transition-state theory on optB88-vdW//r2SCAN+rVV10 gives the reaction H2 → H* + H* on bare RuO2(110) (1.18 nm² cell, gas at 10 Pa) (remark: r2SCAN+rVV10 missed its lab check on barriers; its electronic state is in doubt; r2SCAN+rVV10's magnetism here may be an artefact; the product can fall back, so it assumes a further step that takes 1 s) a log10 of the net turnover frequency in s⁻¹ at 150 °C, neglecting competing reactions of -1.1, a log10 of the net turnover frequency in s⁻¹ at 250 °C, neglecting competing reactions of -2.9, a log10 of the net turnover frequency in s⁻¹ at 350 °C, neglecting competing reactions of -4.1 and a log10 of the net turnover frequency in s⁻¹ at 450 °C, neglecting competing reactions of -5.0.
HSE06 on r2SCAN geometries gives interstitial Fe at the Lomer edge dislocation in Si (space group Fd-3m) (Burgers vector 1/2⟨110⟩, line along ⟨110⟩, glide plane (001), core structure: 5/7 ring, one defect per 15.4 Å of line) (remark: the same calculation in r2SCAN missed its lab check; the crystal between the cell's cores is strongly sheared) a binding energy to the dislocation in charge state +1 (positive = attractive) of 0.20 eV and a binding energy to the dislocation in charge state 0 (positive = attractive) of 0.16 eV.